Calculations on indium tantalate (InTaO4) [Cmmm] with revTPSS yield a calculated bandgap energy of 2.54 eV. With HSE06, we obtain for the magnesium zinc cadmium telluride MgZnCd3Te5 [P1] a calculated bandgap energy of 2.07 eV. Calculations on silicon dioxide (SiO2) [C2] with PBE0 yield a calculated bandgap energy of 8.33 eV. As measured, SiO2 (phase not stated) has a band gap of 9.0 eV (indirect). Calculations on B3As2Sb [P3m1] ((10-10)-plane biaxial strain: -2.25%) with B3PW91 yield a calculated bandgap energy of 1.59 eV.